{"compound": "free-standing (101)-oriented anatase TiO₂ film (I41/amd, 6 cation layers thick)", "system": "2×1 cell, bare, 1 Be_Ti + 1 V_O per 39 Å² cell, dopants in the second cation layer", "method": "r²SCAN on r²SCAN+rVV10 geometries", "remark": "the same calculation in r2SCAN+rVV10 missed its lab check", "Be segregation energy relative to the film center, negative when favorable [eV per Be]": -0.173}